compound	system	theory	remark	change in electron barrier height, ΔΦ_B,n (positive = higher EWF) [eV]
O_i in an a-HfO₂ stack with TaN(001) electrodes on both sides	1.9 Å from the outermost electrode layer at interface 2, areal density 8.0×10¹³ cm⁻²	PBEsol	one site in one model; includes a wider rearrangement of the stack; only its sign was checked against measurements	-0.10
C on O's site in a stack of orthorhombic Hf0.5Zr0.5O2 between W(001) electrodes with 6.0 more O per nm²	interface 1, first electrode layer from the oxide, 1 tungsten and 2 zirconium neighbours, N = 7.5×10¹³ cm⁻²	HSE06	one site in one model; the defect moves or rebonds away from this site; only its sign was checked against measurements	-0.24
La on Hf's site in a stack of monoclinic HfO2(001) between TiN(111) electrodes	2.7 Å from the electrode's outer plane at interface 1, at a site bonded to 6 O, 6.3×10¹³ per cm²	r²SCAN	one site in one model; only its sign was checked against measurements	0.21
interstitial H in a stack of monoclinic HfO2(010) between W(110) electrodes with 5.6 more O per nm²	within the electrode, d = 3.3 Å from interface 1, 9.4×10¹³ cm^-2	PBEsol	one site in one model; only its sign was checked against measurements	0.00
interstitial F in a stack of orthorhombic Hf0.5Zr0.5O2 between TiN(111) electrodes with 5.6 more O per nm²	2.4 Å from the outermost electrode layer at interface 1, areal density 6.3×10¹³ cm⁻²	r²SCAN	one site in one model; the oxide holds a little charge at the Fermi level; only its sign was checked against measurements	0.15
interstitial O in a stack of amorphous Al2O3 between Mo(110) electrodes with 6.2 more O per nm²	3.3 Å inside the electrode from interface 1, 8.9×10¹³ per cm²	PBEsol	one site in one model; only its sign was checked against measurements	0.01
N in place of O in a stack of (010) monoclinic ZrO₂ between (001) TiN electrodes	3.4 Å from the electrode's outer plane at interface 1, in the monoclinic ZrO2, at a site bonded to 1 Ti + 2 Zr, 9.2×10¹³ per cm²	PBEsol	one site in one model; the defect moves or rebonds away from this site; another form of the defect shifts it differently; includes a wider rearrangement of the stack; the oxide holds a little charge at the Fermi level; only its sign was checked against measurements	0.29